## Ti2AuNiCu2In2 [P-4m2]
optPBE-vdW results
volume: 16.1 Å³ per atom

## ordered MnCo2Ge0.75Si0.25 [No. 166]
r2SCAN results
volume: 11.3 Å³ per atom

## Hg3SeTe2 [No. 119], at 4 gigapascals
PET-OMat-S (machine-learned potential) results
volume: 31.9 Å³ per atom

## lanthanum ruthenium silicide (La3RuSi) [No. 221]
PET-OMAD-S (machine-learned potential) results
volume: 30.4 Å³ per atom

## intermetallic TiCoPtCu [No. 47], at 6 gigapascals
MACE-MPA-0 (machine-learned potential) results
volume: 12.9 Å³ per atom

## ordered Cd0.375Zn0.625S0.5Se0.5 [No. 156], at 2 gigapascals
r2SCAN results
volume: 22.6 Å³ per atom

## intermetallic Mn3Fe2Co2 [No. 160], +1% isotropic strain within the (0001) plane
r2SCAN results
volume: 10.3 Å³ per atom

## Sn3Ge12Pb [No. 156], uniaxial strain ∥ [11-20]: +1%
PBEsol results
volume: 26.1 Å³ per atom

## Sr2BiSbO6 [No. 148], at 8 gigapascals
HSE06 results
volume: 14.0 Å³ per atom

## intermetallic CeFe2In3 [No. 191]
PBEsol results
remark: doubtful
volume: 20.0 Å³ per atom

## intermetallic WNi2 [No. 12]
HSE06 results
volume: 12.1 Å³ per atom

## Ga5Al2As3Sb4 [R3m]
PET-OMAD-S (machine-learned potential) results
volume: 26.2 Å³ per atom